Simulation summary

the reaction Al(CH3)3* → Al(CH3)2* + CH3* on Al/Ni-terminated NiAl(110) precovered with 3.7 (Cp) per nm² (1.64 nm² surface supercell) was studied in RPBE//rev-vdW-DF2 (remark: an adsorbed state may be short-lived; the barrier may be too high, as the path starts above the reactants' lowest state; the saddle has no imaginary mode on a rigid slab; the saddle is mainly another motion than the bond's breaking), where its transition-state energy relative to the separately adsorbed products equals 0.85 eV.
Within DD-RSH-CAM, an interstitial silver atom (Ag_i) in boron nitride in F-43m (remark: a lower state may be missing; this method missed its lab check) is found to have a most positive stable charge of 3 e.
the aqueous cleavage of the B-O bond of B(OH)2-OSi(OH)3 (a cluster model of borosilicate glass) by water (helped by H3PO4) (3 further explicit waters, etchant at 1 mol/L, associative path) was studied in PBE0-D3(BJ)/SMD//B3LYP-D4 (remark: this method missed its lab check), where its Gibbs free energy change from the separated reactants to the product complex at 25 °C equals 16.6 kJ mol⁻¹.
Within rev-vdW-DF2, CH3CH adsorbed on Al-terminated D023-ZrAl3(110) (remark: this method missed its lab check) is found to have a formation energy w.r.t. CH4(g) + H2(g) of 1.11 eV.